{"compound": "Fe", "space_group": "Im-3m", "system": "interstitial Cl, ferromagnetic, most stable site, Cl taken from HCl with release of H2", "method": "PBEsol on rescaled RPBE geometries", "remark": "not checked against measurements; the small cell strains the interstitial, raising its energy", "heat of solution without zero-point correction [eV]": 5.58, "energy of solution E_sol corrected for zero-point vibrations using RPBE frequencies [eV]": 5.60}
{"compound": "ruthenium silicide RuSi", "space_group": "Pm-3m, No. 221", "system": "Ca_Si, Δμi ≤ 0 and vacancy E_f ≥ 0 as the only bounds on the rich limits, no limits from other compounds", "method": "optB86b-vdW on r2SCAN geometries", "remark": "not checked against measurements; may not be converged with the cell's size", "solution energy of Ca under Ru-rich conditions, relative to bulk Ca [eV]": 0.42, "solution energy of Ca under Si-rich conditions, relative to bulk Ca [eV]": 1.03}
{"compound": "palladium silicide Pd2Si", "space_group": "P-62m, No. 189", "system": "Ta_Pd, lowest-energy inequivalent site", "method": "optB86b-vdW on r2SCAN geometries", "remark": "not checked against measurements", "dissolution energy of Ta with elemental bulk Ta and Pd as reference states [eV]": 1.19}
{"compound": "ScAl intermetallic", "space_group": "Pm-3m, No. 221", "system": "In_Al", "method": "r2SCAN", "remark": "not checked against measurements", "dissolution energy of In with elemental bulk In and Al as reference states [eV]": 0.11}
{"compound": "titanium silicide TiSi", "space_group": "Pnma, No. 62", "system": "Zn_Ti", "method": "optB86b-vdW on r2SCAN geometries", "remark": "not checked against measurements", "dissolution energy of Zn with elemental bulk Zn and Ti as reference states [eV]": 3.17}
{"compound": "Nb", "space_group": "Im-3m", "system": "interstitial Pd", "method": "PBEsol on r2SCAN geometries", "remark": "not checked against measurements", "solution energy of Pd relative to bulk Pd [eV]": 2.70}
{"compound": "RhAl intermetallic", "space_group": "Pm-3m, No. 221", "system": "Cu_Al", "method": "PBEsol on r2SCAN geometries", "remark": "not checked against measurements", "dissolution energy of Cu with elemental bulk Cu and Al as reference states [eV]": 1.40}
{"compound": "rhodium silicide RhSi", "space_group": "Pnma, No. 62", "system": "Au_Rh", "method": "optB86b-vdW on r2SCAN geometries", "remark": "not checked against measurements", "dissolution energy of Au with elemental bulk Au and Rh as reference states [eV]": 1.63}
{"compound": "tantalum boride TaB2", "space_group": "P6/mmm, No. 191", "system": "In_i", "method": "r2SCAN", "remark": "not checked against measurements; the ideal crystal is unstable in this method; it pushes an atom of B off its site", "solution energy of In relative to bulk In [eV]": 12.61}
{"compound": "niobium silicide NbSi2", "space_group": "P6_222, No. 180", "system": "B_i, energetically preferred site, B with 4 Si and 4 Nb neighbors, B2H6 as the B source, H2 released", "method": "RPBE on rescaled r2SCAN geometries", "remark": "not checked against measurements", "heat of solution without zero-point correction [eV]": 1.14, "heat of solution with the ZPE correction calculated in r2SCAN [eV]": 0.82}
{"compound": "excess Ni atom in non-crystalline ZrO2", "system": "charge state +1, EF at midgap, averaged over the lowest-energy site of each cell", "method": "r2SCAN", "remark": "not checked against measurements; a learned potential made the glass", "solution energy relative to bulk Ni [eV]": 0.37, "solution energy relative to a free Ni atom [eV]": -4.22}
{"compound": "excess Sn atom in non-crystalline Ta40W35Si25", "system": "inserted into the largest voids, then relaxed, average over sites", "method": "r2SCAN", "remark": "not checked against measurements; a learned potential made the glass; an estimate, as the glass settled further at some sites", "solution energy relative to bulk Sn [eV]": 1.86}
{"compound": "cobalt silicide CoSi", "space_group": "P2_13, No. 198", "system": "P bound to the Co vacancy, 6 Co and 4 Si neighbouring P, after migration of one Si from its own sublattice to that of Co, energy to create the vacancy included, P supplied by P2 gas, Co removed to a pure Co reservoir", "method": "PBEsol on rescaled r2SCAN geometries", "remark": "not checked against measurements", "heat of solution without zero-point correction [eV]": 2.44, "heat of solution with the ZPE correction calculated in r2SCAN [eV]": 2.48}
{"compound": "nickel silicide NiSi2", "space_group": "Fm-3m, No. 225", "system": "Y_Ni", "method": "RPBE on r2SCAN geometries", "remark": "not checked against measurements", "dissolution energy of Y with elemental bulk Y and Ni as reference states [eV]": 4.13}
{"compound": "interstitial Ni atom in Si-rich hydrogenated amorphous silicon nitride (a-SiN:H) containing 13 at.% H", "system": "charge state +2, EF at midgap, averaged over the lowest-energy site of each cell", "method": "DD-PBE0 on r2SCAN geometries", "remark": "not checked against measurements; the glass is a bond-switching model; the glass settled further in some cells", "solution energy relative to a free Ni atom [eV]": -0.61}
{"compound": "amorphous-phase La2Si2O7", "system": "one Ne atom, most stable site in a single supercell, center 2.68 Å from the nearest unperturbed host atom, shortest guest–host distance d(Ne–O) = 2.73 Å", "method": "rev-vdW-DF2 on r2SCAN+rVV10 geometries", "remark": "not checked against measurements; a learned potential made the glass", "E(host + dissolved gas) − E(host) − E(free gas) [eV]": 0.00}
{"compound": "W", "space_group": "Im-3m, No. 229", "system": "Sb_W", "method": "r2SCAN", "remark": "not checked against measurements", "solution energy of Sb relative to bulk Sb [eV]": 2.09}
{"compound": "titanium nitride TiN", "space_group": "Fm-3m, No. 225", "system": "Ga_i", "method": "r2SCAN", "remark": "not checked against measurements", "solution energy of Ga relative to bulk Ga [eV]": 10.55}
{"compound": "PtAl2", "space_group": "Fm-3m", "system": "Mn on Pt's site, rich limits set by the pure elements or spontaneous vacancies, ignoring other compounds", "method": "r2SCAN", "remark": "not checked against measurements", "solution energy of Mn under Pt-rich conditions, relative to bulk Mn [eV]": 3.43, "solution energy of Mn under Al-rich conditions, relative to bulk Mn [eV]": 0.53}
{"compound": "iridium silicide IrSi", "space_group": "Pnma, No. 62", "system": "Br bound to the Si vacancy, Br with 6 Ir and 4 Si neighbors, incl. vacancy formation, μ_Br from HBr with H2 released, μ_Si from pure Si", "method": "RPBE on rescaled r2SCAN geometries", "remark": "not checked against measurements", "heat of solution without zero-point correction [eV]": 4.67, "heat of solution with the ZPE correction calculated in r2SCAN [eV]": 4.67}
{"compound": "tungsten silicide WSi2", "space_group": "I4/mmm, No. 139", "system": "Ir_W", "method": "r2SCAN", "remark": "not checked against measurements; may not be converged with the cell's size", "dissolution energy of Ir with elemental bulk Ir and W as reference states [eV]": 1.20}
{"compound": "extra Fe atom in organosilicate glass (SiCOH) with CH2 as a quarter of its bridges", "system": "charge state +2, EF at midgap, averaged over the lowest-energy site of each cell", "method": "HSE06 on r2SCAN geometries", "remark": "not checked against measurements; the glass is a bond-switching model", "solution energy relative to a free Fe atom [eV]": 0.07}
{"compound": "NbN", "space_group": "P-6m2", "system": "Pt on N's site, rich limits set by the pure elements or spontaneous vacancies, ignoring other compounds", "method": "RPBE on r2SCAN geometries", "remark": "not checked against measurements", "solution energy of Pt under Nb-rich conditions, relative to bulk Pt [eV]": 6.32, "solution energy of Pt under N-rich conditions, relative to bulk Pt [eV]": 8.23}
{"compound": "tantalum carbide TaC", "space_group": "Fm-3m, No. 225", "system": "Cd_C, Δμi ≤ 0 and vacancy E_f ≥ 0 as the only bounds on the rich limits, no limits from other compounds", "method": "optB86b-vdW on r2SCAN geometries", "remark": "not checked against measurements", "solution energy of Cd under Ta-rich conditions, relative to bulk Cd [eV]": 6.67, "solution energy of Cd under C-rich conditions, relative to bulk Cd [eV]": 7.27}
{"compound": "excess Bi atom in non-crystalline La2O3", "system": "charge state -1, EF at midgap, averaged over the lowest-energy site of each cell", "method": "PBEsol on r2SCAN geometries", "remark": "not checked against measurements; a learned potential made the glass; the glass settled further in some cells; this method may prefer other sites", "solution energy relative to bulk Bi [eV]": 0.46, "solution energy relative to a free Bi atom [eV]": -2.44}
{"compound": "WN", "space_group": "Pm-3m", "system": "interstitial Br, most stable site, Br takes a site of N and pushes that atom out, Br next to 3 W and 7 N, host N/W displaced off the lattice sites, Br taken from Br2 gas", "method": "r2SCAN+rVV10 on rescaled r2SCAN geometries", "remark": "not checked against measurements; the lowest interstitial has a host atom off its site, which may take a high barrier to reach; in the undisturbed crystal it would dissolve less, bind to vacancies much more strongly and perhaps move faster; the small cell strains the interstitial, raising its energy", "heat of solution without zero-point correction [eV]": 5.09, "heat of solution with the ZPE correction calculated in r2SCAN [eV]": 5.12}
{"compound": "tantalum silicide TaSi2", "space_group": "P6_222, No. 180", "system": "Hf_Ta, Δμi ≤ 0 and vacancy E_f ≥ 0 as the only bounds on the rich limits, no limits from other compounds", "method": "r2SCAN", "remark": "not checked against measurements", "solution energy of Hf under Ta-rich conditions, relative to bulk Hf [eV]": -0.05, "solution energy of Hf under Si-rich conditions, relative to bulk Hf [eV]": -1.43}
{"compound": "excess In atom in non-crystalline W2C", "system": "inserted into the largest voids, then relaxed, average over sites", "method": "r2SCAN", "remark": "not checked against measurements; a learned potential made the glass; an estimate, as the glass settled further at some sites", "solution energy relative to bulk In [eV]": 2.30}
{"compound": "titanium carbide TiC", "space_group": "Fm-3m, No. 225", "system": "Ga_Ti, Δμi ≤ 0 and vacancy E_f ≥ 0 as the only bounds on the rich limits, no limits from other compounds", "method": "RPBE on r2SCAN geometries", "remark": "not checked against measurements", "solution energy of Ga under Ti-rich conditions, relative to bulk Ga [eV]": 4.18, "solution energy of Ga under C-rich conditions, relative to bulk Ga [eV]": 3.68}
{"compound": "AuAl2 intermetallic", "space_group": "Fm-3m, No. 225", "system": "Mo_Au", "method": "RPBE on r2SCAN geometries", "remark": "not checked against measurements", "dissolution energy of Mo with elemental bulk Mo and Au as reference states [eV]": 2.74}
{"compound": "titanium nitride Ti2N", "space_group": "P4_2/mnm, No. 136", "system": "Fe_N, Δμi ≤ 0 and vacancy E_f ≥ 0 as the only bounds on the rich limits, no limits from other compounds", "method": "PBEsol on r2SCAN geometries", "remark": "not checked against measurements", "solution energy of Fe under Ti-rich conditions, relative to bulk Fe [eV]": 1.97, "solution energy of Fe under N-rich conditions, relative to bulk Fe [eV]": 6.39}
{"compound": "amorphous-phase GeSe2", "system": "one He atom, most stable site in a single supercell, center 3.28 Å from the nearest unperturbed host atom, shortest guest–host distance d(He–Se) = 3.29 Å", "method": "r2SCAN on r2SCAN+rVV10 geometries", "remark": "not checked against measurements; a learned potential made the glass", "E(host + dissolved gas) − E(host) − E(free gas) [eV]": 0.02}